{"formula": "Si(100)-(2×1), with one H on each dimer atom", "case": "etch step (*Si)SiF3 + HF(g) + HF(g) → *SiH + HF(g) + SiF4(g) (HF breaking the last Si-Si back bond, with a second HF as the proton's relay; once the site has reacted with 2 HF), 1.18 nm² cell", "xc": "r²SCAN+rVV10", "remark": "the relay never takes the proton", "ZPE correction to Ea (from the adsorbed state) [eV]": -0.14, "change in zero-point energy from the separated reactants to the transition state [eV]": 0.01}
{"formula": "α-quartz SiO2(0001) hydroxylated with 9.7 geminal silanols per square nanometre", "case": "reaction O-H* + Si2Cl6 → O-Si(SiCl3)Cl2* + HCl (first ligand exchange; SiCl3 = trichlorosilyl), A = 1.44 nm² per surface cell", "xc": "r²SCAN+rVV10", "remark": "the saddle covers only part of the step", "zero-point vibrational contribution to the activation energy out of the adsorbed precursor state [eV]": -0.04, "ZPE contribution to the saddle-point energy relative to the separated reactants [eV]": -0.03}
{"formula": "Ge(111) with a monolayer of H (one on each outermost Ge atom)", "case": "etch step (*Ge)SiBr3 + H2O(g) → *GeH + SiBr3(OH)(g) (H2O breaking the last Si-Ge back bond), simulation cell of 1.25 nm²", "xc": "r²SCAN+rVV10", "barrier ZPE correction (referenced to the adsorbed initial state) [eV]": -0.02, "vibrational zero-point correction to the saddle-point energy relative to the infinitely separated reactants [eV]": 0.01, "ZPE correction to the reactant adsorption energy [eV]": 0.03, "ZPE contribution to the overall reaction energy (reactants and products both separated) [eV]": -0.02}